Ni(EtCp)2 adsorbed on α-cristobalite SiO2(101) with 4.9 single silanols per nm², molecular adsorbate, areal density 0.61 nm⁻² by RPBE-D3//r2SCAN+rVV10 (remark: the same calculation in r2SCAN+rVV10 missed its lab check) → adsorption energy E_ads (negative = exothermic) -0.83 eV